Computed values

Task: estimate the PBEsol on HSE06 geometries result for Zr on Si's site next to a vacancy of O in α-quartz SiO2 (P3221) (charge -1, spin 1/2, about C1 symmetry, nucleus: O with 2 Si at 1.61 to 1.62 Å, 3.55 Å from the atom with the most spin).
Answer: isotropic hyperfine interaction with the oxygen-17 nucleus -17.3 MHz, anisotropic part b of the ¹⁷O hyperfine interaction (A∥ = a<sub>iso</sub> + 2b) -0.68 MHz, nuclear quadrupole coupling constant of ¹⁷O -5.20 MHz and Voronoi spin population of the atom 0.029 electrons

Task: estimate the PBEsol on HSE06 geometries result for interstitial Ni in monoclinic HfO2 (P21/c) (charge +3, spin 1/2, about C1 symmetry, nucleus: O with 1 Ni at 1.83 Å and 3 Hf at 2.19 to 2.28 Å, 1.83 Å from the atom with the most spin).
Answer: isotropic hyperfine interaction with the oxygen-17 nucleus -2.29 MHz, anisotropic part b of the ¹⁷O hyperfine interaction (A∥ = a<sub>iso</sub> + 2b) 1.52 MHz, nuclear quadrupole coupling constant of ¹⁷O -5.80 MHz and Voronoi spin population of the atom -0.002 electrons

Task: estimate the PBEsol on HSE06 geometries result for a N dopant on an O site neighboring a F dopant on an O site (N<sub>O</sub>–F<sub>O</sub>) in zincite (zinc monoxide) (charge +1, spin 1/2, about Cs symmetry, nucleus: O with 4 Zn at 1.92 to 1.99 Å, 3.24 Å from the atom with the most spin, mean of 2 alike).
Answer: isotropic hyperfine interaction with the oxygen-17 nucleus -0.67 MHz, anisotropic part b of the ¹⁷O hyperfine interaction (A∥ = a<sub>iso</sub> + 2b) -3.22 MHz, nuclear quadrupole coupling constant of ¹⁷O -0.68 MHz and Voronoi spin population of the atom 0.018 electrons

Task: estimate the r2SCAN on HSE06 geometries result for a vacant Al site (Va<sub>Al</sub>) in alpha-aluminium oxide (R-3c, #167) (charge 0, spin 3/2, about C3 symmetry, nucleus: O with 4 Al at 1.86 to 2.08 Å, 2.29 Å from the atom with the most spin, mean of 3 alike) (remark: the ground state is unsure; in a test radical the isotropic part was over 25% off the all-electron value).
Answer: isotropic hyperfine interaction with the oxygen-17 nucleus -12.6 MHz and anisotropic part b of the ¹⁷O hyperfine interaction (A∥ = a<sub>iso</sub> + 2b) -8.39 MHz

Task: estimate the HSE result for a Li dopant on a Zn site neighboring a F dopant on an O site (Li<sub>Zn</sub>–F<sub>O</sub>) in indium gallium zinc oxide (InGaZnO<sub>4</sub>) (P2/m, #10) (Ga and Zn ordered in rows, charge +2, spin 1, on the O site with 3 In and 1 Zn at a mean 2.12 Å, about C1 symmetry, nucleus: O with 2 Ga at 1.86 to 2.11 Å and 2 Zn at 2.04 to 2.05 Å, 2.65 Å from the atom with the most spin).
Answer: isotropic hyperfine interaction with the oxygen-17 nucleus -2.58 MHz, anisotropic part b of the ¹⁷O hyperfine interaction (A∥ = a<sub>iso</sub> + 2b) -5.00 MHz, nuclear quadrupole coupling constant of ¹⁷O -2.84 MHz, EFG asymmetry (V<sub>xx</sub> − V<sub>yy</sub>)/V<sub>zz</sub> 0.44, Voronoi spin population of the atom 0.053 electrons and spin-up minus spin-down s occupation in the atom's PAW sphere 0.001 electrons

Task: estimate the PBEsol on HSE06 geometries result for a vacant In site neighboring a Mg dopant on an In site (Va<sub>In</sub>–Mg<sub>In</sub>) in bixbyite indium sesquioxide (Ia-3, #206) (charge 0, spin 1, on the In site with 6 O at a mean 2.18 Å and the In site with 6 O at a mean 2.19 Å, about C1 symmetry, nucleus: O with 3 In at 2.07 to 2.15 Å, 2.82 Å from the atom with the most spin).
Answer: isotropic hyperfine interaction with the oxygen-17 nucleus -3.29 MHz, anisotropic part b of the ¹⁷O hyperfine interaction (A∥ = a<sub>iso</sub> + 2b) -5.22 MHz, nuclear quadrupole coupling constant of ¹⁷O 5.09 MHz and Voronoi spin population of the atom 0.066 electrons

Q: What does PBEsol on HSE06 geometries give for a La dopant on a Hf site (La<sub>Hf</sub>) in ordered Hf<sub>0.5</sub>Zr<sub>0.5</sub>O<sub>2</sub> (Pc, #7) (polar orthorhombic phase, Hf and Zr in alternate (001) planes, charge +2, spin 3/2, about C1 symmetry, nucleus: O with 1 O at 2.08 Å, 2 Hf at 2.19 to 2.26 Å and 2 Zr at 2.22 to 2.34 Å, 6.34 Å from the atom with the most spin) (remark: a lower, rearranged state exists; the defect's images may have set the spin's place)?
A: The isotropic hyperfine interaction with the oxygen-17 nucleus is -15.5 MHz, the anisotropic part b of the ¹⁷O hyperfine interaction (A∥ = a<sub>iso</sub> + 2b) is -18.8 MHz, the nuclear quadrupole coupling constant of ¹⁷O is -5.22 MHz and the Voronoi spin population of the atom is 0.357 electrons.

Task: estimate the HSE result for a Zn dopant on a Ga site (Zn<sub>Ga</sub>) in beta-gallia (charge 0, spin 1/2, on the Ga site with 4 O at a mean 1.84 Å, about Cs symmetry, nucleus: O with 1 Zn at 2.02 Å and 2 Ga at 2.04 to 2.05 Å, with the most spin).
Answer: isotropic hyperfine interaction with the oxygen-17 nucleus -52.1 MHz, anisotropic part b of the ¹⁷O hyperfine interaction (A∥ = a<sub>iso</sub> + 2b) -129 MHz, nuclear quadrupole coupling constant of ¹⁷O -13.7 MHz, EFG asymmetry (V<sub>xx</sub> − V<sub>yy</sub>)/V<sub>zz</sub> 0.02, Voronoi spin population of the atom 0.873 electrons and spin-up minus spin-down s occupation in the atom's PAW sphere 0.013 electrons

Q: What does PBEsol on HSE06 geometries give for a vacant Zr site (Va<sub>Zr</sub>) in monoclinic zirconium oxide (P2<sub>1</sub>/c, #14) (charge -3, spin 1/2, about C1 symmetry, nucleus: O with 2 Zr at 1.92 to 1.96 Å, 2.86 Å from the atom with the most spin) (remark: this charge is never the stable one)?
A: The isotropic hyperfine interaction with the oxygen-17 nucleus is -3.84 MHz, the anisotropic part b of the ¹⁷O hyperfine interaction (A∥ = a<sub>iso</sub> + 2b) is -3.91 MHz, the nuclear quadrupole coupling constant of ¹⁷O is 1.34 MHz and the Voronoi spin population of the atom is 0.022 electrons.